Calculated properties

According to TASK, hydrogen interstitial near the heterointerface of an amorphous Al₂O₃ film on amorphous SiO₂ (host a-SiO₂, depth from interface 2: 0.3 Å, bonded neighbors: 1 O at q = +1, 1 Al at q = -1) (remark: one site in one model; a lower state of another sort isn't counted; the H stays a proton, with its electrons on the stack's own atoms; its depth differs with its charge; the same calculation in HSE06 missed its lab check) has an effective correlation energy U (charge 0) of -2.22 eV.
According to HSE06 ΔSCF on r2SCAN+rVV10 geometries, a C atom (bonded to H, O and 2 C) of intact adsorbed iPrOH on F/a-Al₂O₃ at 7.2 F atoms nm⁻² (adsorbed at an areal density of 0.90/nm²) (remark: its lab check passed, but had no case like this; one small patch, and a learned potential made the glass; the surface is metastable, as it has a lower form) has a core-level C 1s binding energy (from the vacuum level of the adsorbate-free surface, calibrated to one measured line) of 293.56 eV.